Simulation summary

CsTiBr3 in C2/m, #12 | r²SCAN+U+rVV10 | electric field gradient Vzz at Cs 3.03 ×10²¹ V/m² | Cs quadrupolar asymmetry parameter ηQ 0.16 | unsigned quadrupole coupling constant (QCC) of Cs 0.252 MHz | maximum cesium nuclear quadrupole resonance (NQR) frequency 0.054 MHz
CsScGeCl6 in P312, #149 | r²SCAN+rVV10 | electric field gradient Vzz at Cs -6.01 ×10²¹ V/m² | Cs quadrupolar asymmetry parameter ηQ 0.00 | unsigned quadrupole coupling constant (QCC) of Cs 0.499 MHz | maximum cesium nuclear quadrupole resonance (NQR) frequency 0.107 MHz | electric field gradient Vzz at Sc -0.158 ×10²¹ V/m² | Sc quadrupolar asymmetry parameter ηQ 0.00
WCr2B4 in Immm, #71 | r²SCAN | electric field gradient Vzz at W 14.8 ×10²¹ V/m² | W quadrupolar asymmetry parameter ηQ 0.29 | electric field gradient Vzz at Cr 1.92 ×10²¹ V/m² | Cr quadrupolar asymmetry parameter ηQ 0.02 | unsigned quadrupole coupling constant (QCC) of Cr 6.97 MHz | maximum chromium nuclear quadrupole resonance (NQR) frequency 3.49 MHz
Zr3RhPt2In2Al in Amm2, #38 | r²SCAN | electric field gradient Vzz at Rh 8.27 ×10²¹ V/m² | Rh quadrupolar asymmetry parameter ηQ 0.19 | electric field gradient Vzz at In 5.52 ×10²¹ V/m² | In quadrupolar asymmetry parameter ηQ 0.55 | unsigned quadrupole coupling constant (QCC) of In 103 MHz | maximum indium nuclear quadrupole resonance (NQR) frequency 16.7 MHz
NaLiThBr6 in P-31c, #163 | r²SCAN+rVV10 | electric field gradient Vzz at Na -0.011 ×10²¹ V/m² | Na quadrupolar asymmetry parameter ηQ 0.00 | unsigned quadrupole coupling constant (QCC) of Na 0.028 MHz | maximum sodium nuclear quadrupole resonance (NQR) frequency 0.014 MHz | electric field gradient Vzz at Li -0.011 ×10²¹ V/m² | Li quadrupolar asymmetry parameter ηQ 0.00
RhNb3Se6 in P6322, #182 | r²SCAN | electric field gradient Vzz at Rh -1.21 ×10²¹ V/m² | Rh quadrupolar asymmetry parameter ηQ 0.00 | electric field gradient Vzz at Se 13.8 ×10²¹ V/m² | Se quadrupolar asymmetry parameter ηQ 0.24
SrVH2O in I4/mcm, #140 | r²SCAN | electric field gradient Vzz at H 1.09 ×10²¹ V/m² | H quadrupolar asymmetry parameter ηQ 0.06 | unsigned quadrupole coupling constant (QCC) of H 0.075 MHz | maximum hydrogen nuclear quadrupole resonance (NQR) frequency 0.057 MHz
LaScCu2As4 in P4mm, #99 | r²SCAN | electric field gradient Vzz at La -0.01 ×10²¹ V/m² | electric field gradient Vzz at Sc -0.04 ×10²¹ V/m² | electric field gradient Vzz at Cu -1.02 ×10²¹ V/m² | Cu quadrupolar asymmetry parameter ηQ 0.84 | unsigned quadrupole coupling constant (QCC) of Cu 5.44 MHz | maximum copper nuclear quadrupole resonance (NQR) frequency 3.02 MHz
thallium triiodide in Pnma, #62 | r²SCAN+rVV10 | electric field gradient Vzz at Tl 2.25 ×10²¹ V/m² | Tl quadrupolar asymmetry parameter ηQ 0.40
CsK2FeH6 in I4/mmm, #139 | r²SCAN | electric field gradient Vzz at Cs 7.04 ×10²¹ V/m² | Cs quadrupolar asymmetry parameter ηQ 0.00 | unsigned quadrupole coupling constant (QCC) of Cs 0.584 MHz | maximum cesium nuclear quadrupole resonance (NQR) frequency 0.125 MHz | electric field gradient Vzz at K -2.17 ×10²¹ V/m² | K quadrupolar asymmetry parameter ηQ 0.00
Cs2BaPa2O7 in I4/mmm, #139 | r²SCAN | electric field gradient Vzz at Cs 1.70 ×10²¹ V/m² | Cs quadrupolar asymmetry parameter ηQ 0.00 | unsigned quadrupole coupling constant (QCC) of Cs 0.141 MHz | maximum cesium nuclear quadrupole resonance (NQR) frequency 0.030 MHz | electric field gradient Vzz at Ba -1.28 ×10²¹ V/m² | Ba quadrupolar asymmetry parameter ηQ 0.00
Ti2RhGe2 in P4/mbm, #127 | r²SCAN | electric field gradient Vzz at Ti -2.79 ×10²¹ V/m² | Ti quadrupolar asymmetry parameter ηQ 0.56 | unsigned quadrupole coupling constant (QCC) of Ti 16.7 MHz | maximum titanium nuclear quadrupole resonance (NQR) frequency 3.45 MHz | electric field gradient Vzz at Rh -6.31 ×10²¹ V/m² | Rh quadrupolar asymmetry parameter ηQ 0.00